DFT results

crystal	symmetry	system	method	remark	lowest optical phonon at the zone centre (negative if imaginary) [cm⁻¹]
ordered In0.75Ga0.25N	Pm, #6	-	r2SCAN	-	86.22
2H-ZnS	-	-	PW91	-	84.27
silver hydride Ag2H	P-3m1, #164	-	PBEsol	-	69.85
Nb3Co3Ge2Si	P-62m	-	PET-OMat-S (machine-learned potential)	-	68.08
WNbO4	P-421m	-	CHGNet 0.3.0 (machine-learned potential)	doubtful: it relaxed to a cell whose proportions differ from the given one's by over 8%	69.39
MoSeTe	-	sheet, isotropic in-plane strain of +2%	Stillinger-Weber (force field)	-	136.4
CoAl2	Cmmm	-	SevenNet-0 (machine-learned potential)	doubtful: it relaxed to a cell whose proportions differ from the given one's by over 8%	31.12
Li2Cr3SeO8	R-3m, #166	-	PET-OMat-S (machine-learned potential)	-	167.3
wurtzite InAs	P63mc	+2.25% shear strain between [1-100] and [11-20]	PET-MAD-S 1.6 (machine-learned potential)	-	47.16
intermetallic V3PtZn8	P4/mmm, #123	-	MACE-MPA-0 (machine-learned potential)	not the ground state	70.86
titanium bismuth oxide TiBiO3	Pm-3m, #221	-	PET-OMat-S (machine-learned potential)	-	-86.07
silver copper thallium sulfide AgCuTl2S4	I-4, #82	-	MACE-MPA-0 (machine-learned potential)	-	46.92